With r2SCAN on r2SCAN+rVV10 geometries, we obtain for an unsupported 6-cation-layer (100) slab cleaved from ferroelectric o-Hf0.5Zr0.5O2 (Pca21) (polar axis c, Hf and Zr in alternate planes, 1×2 cell, bare, doped with 1 N for O and 1 F for O per 51 Å² cell, dopants in the second cation layer at the face with the lower vacuum level before doping) (remark: the same calculation in r2SCAN+rVV10 missed its lab check; the doped film is only metastable; the doped film is only metastable with the dopants in the middle) a segregation energy (mid-slab reference, negative values favourable) of -0.076 eV per N.